Within rev-vdW-DF2//r2SCAN+rVV10, the reaction Cl* + GeH4 → H* + GeH3Cl on Cl-terminated Si(100)-(2×1), one Cl per surface dimer atom (supercell area of 1.18 nm²) (remark: r2SCAN+rVV10 missed its lab check on barriers) is found to have an activation barrier (from the adsorbed state) of 1.53 eV and a transition-state energy (relative to the separated reactants) of 1.40 eV.

Within ωB97M-V//r2SCAN+rVV10, the reaction CH3O3S* + H* → MeSO3H at a full inhibitor layer of methanesulfonic acid (bound by MeSO3H + OH* → CH3SO3* + H2O; 3.4 per nm²) on a-SiO$_2$ slab with 4.1 surface OH per nm² (supercell area of 1.45 nm²) (remark: r2SCAN+rVV10 missed its lab check on layers' densities and losses; one patch of a glass that a learned potential made; the products lie above the transition state; the slab has a lower form) is found to have an activation barrier of 1.16 eV.

The etch step (*N)2(*NH)Hf(NH2) + HF(g) + H2O(g) → (*N)2(*NH)HfF + H2O(g) + NH3(g) (HF replacing NH2, with H2O as the proton's relay; Hf in place of the reacting Si atom; the site also has a dative bond to *NH) on (0001) surface of β-Si$_3$N$_4$ terminated by NH$_2$ (6.0 nm⁻²) and NH (6.0 nm⁻²) (in-plane cell area of 1.50 nm²) was studied in r2SCAN+rVV10 (remark: this method missed its lab check on barriers; a barrierless path may exist; a higher saddle may lie on the way; the saddle covers only a later part of the step; the saddle may be that of another motion), where its activation barrier (from the start of the path) equals 0.36 eV, its transition-state energy (relative to the separated reactants) equals -2.21 eV and its overall barrier (largest rise from any state to a later one, desorption included) equals 1.19 eV.